Simulation summary

At the r2SCAN level, Ag2AlF6Pd (P-1, #2) shows a mean Bader basin volume (Ag) of 17.6 Å³, a mean Bader basin volume (Pd) of 17.1 Å³, a mean Bader basin volume (Al) of 3.0 Å³ and a mean Bader basin volume (F) of 12.1 Å³.